{"formula": "SbInO₃", "sg": "No. 161", "xc": "vdW-DF", "V/N [Å³ per atom]": 15.9}
{"formula": "1T-HfSe₂", "case": "-1% strain applied along the [112̄0] axis", "xc": "r²SCAN+D3(BJ)", "cell length a [Å]": 3.740, "unit-cell edge length c [Å]": 6.210, "density [g/cm^3]": 7.472, "average nearest-neighbour interatomic distance [Å]": 2.656, "distance from selenium to the closest atom in its first coordination shell [Å]": 2.656, "distance from Se to its farthest first-shell neighbor [Å]": 2.664, "measured": "unstrained HfSe2 (CdI2 type, P-3m1): a = 3.748 Å; unstrained HfSe2 (P-3m1): density = 7.46 g/cm³"}
{"formula": "Zn₄W₂Ti₅Hf", "sg": "No. 139", "xc": "r²SCAN", "remark": "without LO-TO splitting", "highest optical phonon frequency at Γ [1/cm]": 276}
{"formula": "InSc₇N₈", "sg": "No. 123", "xc": "SG4", "V/N [Å³ per atom]": 11.4}